First-principles data

crystal	case	method	remark	result
gaseous SnMe2I	name: iododimethyltin	B2GP-PLYP-D3(BJ)//ωB97X-D3(BJ)	not checked against measurements	vertical ionization energy 7.55 eV; adiabatic ionization energy 6.76 eV; adiabatic electron affinity 2.44 eV
gaseous Fe(OH)	name: hydroxoiron	CCSD(T)//ωB97X-D3(BJ)	not checked against measurements; a ground state's spin is unsure	vertical ionization energy 7.76 eV; adiabatic ionization energy 7.65 eV; vertical electron affinity 1.15 eV; adiabatic electron affinity 1.21 eV